| formula | case | theory | remark | result |
|---|---|---|---|---|
| a-SiO2 with a low mass density | one CO2 molecule, single-cell bottleneck, ring: 12 Si + 12 O, centre to nearest atom of unperturbed glass: 2.91 Å, shortest contact: O–O 2.93 Å | r2SCAN+rVV10 | not checked against measurements; the glass is a bond-switching model; one of the path's saddles is unconfirmed, so the barrier may be too low; the top is approximate, as no saddle converged | activation energy for permeation, from the gas phase to the top of the easiest path through the glass -0.32 eV; diffusion barrier (highest point on the lowest-barrier path through the glass, relative to the lowest-energy site) 0.12 eV; zero-point contribution to the permeation barrier 0.02 eV |
| porous OSG (SiCOH) with CH3/Si = 2/3 (Si27C18O45H54 cell) | one He atom | PBE0-D3(BJ) on r2SCAN+rVV10 geometries | not checked against measurements; the glass is a bond-switching model; in some cells the top is approximate, as no saddle converged | median of E_TS − E_gas for permeation over 5 cells (TS: highest point of the easiest path through the glass, gas: free-gas reference state) -0.02 eV; median of E_TS − E_min for diffusion over 5 cells (TS: highest point of the easiest path through the glass, min: lowest-energy site) 0.01 eV |